DFT results

Cu2O:K (N_K = 10^18 cm⁻³, T_growth = 750 °C, anion share = 0.8) by VASP (PBEsol with hybrid band edges) => acceptor level above the valence band maximum 0.145 eV, log10 of the number of compensating elementary charges per cm³ 18.74
GaN doped to 10^15.2 cm⁻³ with magnesium, grown at 950 °C in 10^0 bar of hydrogen with the anion chemical potential a fraction 1 of the way from the anion-poor to the anion-rich limit, and subsequently annealed at 850 °C by HSE (33% exact exchange) (remark: hydrogen from H2 or its compound with the anion, whichever gives it the lower chemical potential) => acceptor level above the valence band maximum 0.461 eV